Simulation summary

[PBEsol] delta-niobium(III) nitride, lattice parameters set to HfN values: average DOS within approximately ±0.2 eV of the Fermi level = 0.560 states/eV per atom, average Fermi velocity = 7.546 10⁵ m/s
[SevenNet-l3i5 (machine-learned potential)] SnAg₃ (space group Pm3̄m): polycrystalline longitudinal sound velocity = 3.051 km/s, S-wave velocity of the polycrystalline material = 1.039 km/s, Debye temperature (elastic) = 130.4 K
[HSE06@PBE] ordered Sn₁.₅Ge₀.₅SiN₄ (space group Pm), ε_[010] = -1.5%, uniaxial: theoretical band gap Eg = 2.26 eV
[LDA] MoS2, sheet, +2.4% biaxial strain in its plane: electron affinity = 4.57 eV